Simulation summary

amorphous Si55Mg45 oxide by r2SCAN+rVV10 (remark: a learned potential made the glass; this method failed its lab check; its conductivities tend to be low) → thermal conductivity at 100 K from Allen-Feldman theory 0.489 W m⁻¹ K⁻¹, thermal conductivity at 150 K from Allen-Feldman theory 0.708 W m⁻¹ K⁻¹, thermal conductivity at 200 K from Allen-Feldman theory 0.858 W m⁻¹ K⁻¹, thermal conductivity at 250 K from Allen-Feldman theory 0.961 W m⁻¹ K⁻¹, thermal conductivity at 400 K from Allen-Feldman theory 1.13 W m⁻¹ K⁻¹, thermal conductivity at 500 K from Allen-Feldman theory 1.19 W m⁻¹ K⁻¹
non-crystalline AlSiYON (13.9 at.% Al, 13.2 at.% Si, 11.6 at.% Y, 54.5 at.% O and 6.7 at.% N) by r2SCAN+rVV10 (remark: a learned potential made the glass; this method failed its lab check; its conductivities tend to be low) → thermal conductivity at 100 K from Allen-Feldman theory 0.411 W m⁻¹ K⁻¹, thermal conductivity at 150 K from Allen-Feldman theory 0.584 W m⁻¹ K⁻¹, thermal conductivity at 200 K from Allen-Feldman theory 0.707 W m⁻¹ K⁻¹, thermal conductivity at 250 K from Allen-Feldman theory 0.796 W m⁻¹ K⁻¹, thermal conductivity at 400 K from Allen-Feldman theory 0.947 W m⁻¹ K⁻¹, thermal conductivity at 500 K from Allen-Feldman theory 0.997 W m⁻¹ K⁻¹
amorphous Ti43Nb29Si28 oxide by r2SCAN+rVV10 (remark: a learned potential made the glass; this method failed its lab check; its conductivities tend to be low) → thermal conductivity at 100 K from Allen-Feldman theory 0.429 W m⁻¹ K⁻¹, thermal conductivity at 150 K from Allen-Feldman theory 0.600 W m⁻¹ K⁻¹, thermal conductivity at 200 K from Allen-Feldman theory 0.722 W m⁻¹ K⁻¹, thermal conductivity at 250 K from Allen-Feldman theory 0.812 W m⁻¹ K⁻¹, thermal conductivity at 400 K from Allen-Feldman theory 0.969 W m⁻¹ K⁻¹, thermal conductivity at 500 K from Allen-Feldman theory 1.02 W m⁻¹ K⁻¹
non-crystalline Te-S-Si (45 at.% S and 5 at.% Si, balance Te) by r2SCAN+rVV10 (remark: a learned potential made the glass; this method failed its lab check; its conductivities tend to be low) → thermal conductivity at 100 K from Allen-Feldman theory 0.131 W m⁻¹ K⁻¹, thermal conductivity at 150 K from Allen-Feldman theory 0.137 W m⁻¹ K⁻¹, thermal conductivity at 200 K from Allen-Feldman theory 0.140 W m⁻¹ K⁻¹, thermal conductivity at 250 K from Allen-Feldman theory 0.141 W m⁻¹ K⁻¹, thermal conductivity at 400 K from Allen-Feldman theory 0.143 W m⁻¹ K⁻¹, thermal conductivity at 500 K from Allen-Feldman theory 0.143 W m⁻¹ K⁻¹
non-crystalline zirconium lanthanum silicon oxide (Zr₀.₅₈La₀.₃Si₀.₁₂O₁.₈₅) by r2SCAN+rVV10 (remark: a learned potential made the glass; this method failed its lab check; its conductivities tend to be low) → thermal conductivity at 100 K from Allen-Feldman theory 0.417 W m⁻¹ K⁻¹, thermal conductivity at 150 K from Allen-Feldman theory 0.577 W m⁻¹ K⁻¹, thermal conductivity at 200 K from Allen-Feldman theory 0.690 W m⁻¹ K⁻¹, thermal conductivity at 250 K from Allen-Feldman theory 0.768 W m⁻¹ K⁻¹, thermal conductivity at 400 K from Allen-Feldman theory 0.888 W m⁻¹ K⁻¹, thermal conductivity at 500 K from Allen-Feldman theory 0.924 W m⁻¹ K⁻¹
amorphous As35Ge15Se50 by r2SCAN+rVV10 (remark: a learned potential made the glass; this method failed its lab check; its conductivities tend to be low) → thermal conductivity at 600 K from Allen-Feldman theory 0.155 W m⁻¹ K⁻¹
non-crystalline silicon calcium zinc zirconium oxide (Si₀.₆₃Ca₀.₁₄Zn₀.₁₂Zr₀.₁₁O₁.₇₄) by r2SCAN+rVV10 (remark: a learned potential made the glass; this method failed its lab check; its conductivities tend to be low) → thermal conductivity at 600 K from Allen-Feldman theory 0.870 W m⁻¹ K⁻¹
non-crystalline Se-Sb (46 at.% Sb, balance Se) by r2SCAN+rVV10 (remark: a learned potential made the glass; this method failed its lab check; its conductivities tend to be low) → thermal conductivity at 100 K from Allen-Feldman theory 0.160 W m⁻¹ K⁻¹, thermal conductivity at 150 K from Allen-Feldman theory 0.171 W m⁻¹ K⁻¹, thermal conductivity at 200 K from Allen-Feldman theory 0.175 W m⁻¹ K⁻¹, thermal conductivity at 250 K from Allen-Feldman theory 0.178 W m⁻¹ K⁻¹, thermal conductivity at 400 K from Allen-Feldman theory 0.180 W m⁻¹ K⁻¹, thermal conductivity at 500 K from Allen-Feldman theory 0.181 W m⁻¹ K⁻¹
non-crystalline zirconium zinc oxide (Zr₀.₇₂Zn₀.₂₈O₁.₇₂) by r2SCAN+rVV10 (remark: a learned potential made the glass; this method failed its lab check; its conductivities tend to be low) → thermal conductivity at 600 K from Allen-Feldman theory 1.16 W m⁻¹ K⁻¹
non-crystalline ZTO (Zn:Sn = 67:33) by r2SCAN+rVV10 (remark: a learned potential made the glass; this method failed its lab check; its conductivities tend to be low) → thermal conductivity at 600 K from Allen-Feldman theory 0.916 W m⁻¹ K⁻¹
non-crystalline (Hf₀.₆₄Ti₀.₃₆)O₂ by r2SCAN+rVV10 (remark: a learned potential made the glass; this method failed its lab check; its conductivities tend to be low) → thermal conductivity at 600 K from Allen-Feldman theory 1.05 W m⁻¹ K⁻¹
non-crystalline silicon phosphorus aluminum oxide (Si₀.₆₇P₀.₂₃Al₀.₁O₂.₀₆₅) by r2SCAN+rVV10 (remark: a learned potential made the glass; the cells have voids; this method failed its lab check; its conductivities tend to be low) → thermal conductivity at 100 K from Allen-Feldman theory 0.432 W m⁻¹ K⁻¹, thermal conductivity at 150 K from Allen-Feldman theory 0.598 W m⁻¹ K⁻¹, thermal conductivity at 200 K from Allen-Feldman theory 0.714 W m⁻¹ K⁻¹, thermal conductivity at 250 K from Allen-Feldman theory 0.798 W m⁻¹ K⁻¹, thermal conductivity at 400 K from Allen-Feldman theory 0.950 W m⁻¹ K⁻¹, thermal conductivity at 500 K from Allen-Feldman theory 1.01 W m⁻¹ K⁻¹
amorphous B69Ca31 oxide by r2SCAN+rVV10 (remark: a learned potential made the glass; this method failed its lab check; its conductivities tend to be low) → thermal conductivity at 100 K from Allen-Feldman theory 0.411 W m⁻¹ K⁻¹, thermal conductivity at 150 K from Allen-Feldman theory 0.538 W m⁻¹ K⁻¹, thermal conductivity at 200 K from Allen-Feldman theory 0.622 W m⁻¹ K⁻¹, thermal conductivity at 250 K from Allen-Feldman theory 0.683 W m⁻¹ K⁻¹, thermal conductivity at 400 K from Allen-Feldman theory 0.802 W m⁻¹ K⁻¹, thermal conductivity at 500 K from Allen-Feldman theory 0.852 W m⁻¹ K⁻¹
non-crystalline SiAlON (34.2 at.% Si, 7.5 at.% Al, 15.7 at.% O and 42.6 at.% N) by r2SCAN+rVV10 (remark: a learned potential made the glass; this method failed its lab check; its conductivities tend to be low) → thermal conductivity at 100 K from Allen-Feldman theory 0.480 W m⁻¹ K⁻¹, thermal conductivity at 150 K from Allen-Feldman theory 0.774 W m⁻¹ K⁻¹, thermal conductivity at 200 K from Allen-Feldman theory 1.00 W m⁻¹ K⁻¹, thermal conductivity at 250 K from Allen-Feldman theory 1.17 W m⁻¹ K⁻¹, thermal conductivity at 400 K from Allen-Feldman theory 1.48 W m⁻¹ K⁻¹, thermal conductivity at 500 K from Allen-Feldman theory 1.58 W m⁻¹ K⁻¹
non-crystalline Hf-Mg-La-O (cation ratio Hf:Mg:La = 76:19:5) by r2SCAN+rVV10 (remark: a learned potential made the glass; this method failed its lab check; its conductivities tend to be low) → thermal conductivity at 600 K from Allen-Feldman theory 0.981 W m⁻¹ K⁻¹
non-crystalline zirconium tantalum aluminum oxide (Zr₀.₅₁Ta₀.₃₄Al₀.₁₅O₂.₀₉₅) by r2SCAN+rVV10 (remark: a learned potential made the glass; this method failed its lab check; its conductivities tend to be low) → thermal conductivity at 100 K from Allen-Feldman theory 0.411 W m⁻¹ K⁻¹, thermal conductivity at 150 K from Allen-Feldman theory 0.580 W m⁻¹ K⁻¹, thermal conductivity at 200 K from Allen-Feldman theory 0.705 W m⁻¹ K⁻¹, thermal conductivity at 250 K from Allen-Feldman theory 0.797 W m⁻¹ K⁻¹, thermal conductivity at 400 K from Allen-Feldman theory 0.949 W m⁻¹ K⁻¹, thermal conductivity at 500 K from Allen-Feldman theory 0.998 W m⁻¹ K⁻¹